First-principles data

## Zn_Co in CoSi(100) (Co/Si-terminated, site depth 3.0 Å)
RPBE on rescaled rev-vdW-DF2 geometries results
remark: the same calculation in rev-vdW-DF2 missed its lab check on pure metals
segregation energy (from the like site 4.3 Å deep, negative if this site is favored): -0.29 eV

## ZnO (zinc monoxide) in P6₃mc, Cd substituting for Zn at the I2 intrinsic stacking fault on (0001), charge 0
HSE06 on r2SCAN geometries results
remark: not checked against measurements
segregation energy (on the site nearest the fault plane, negative if bound): -0.032 eV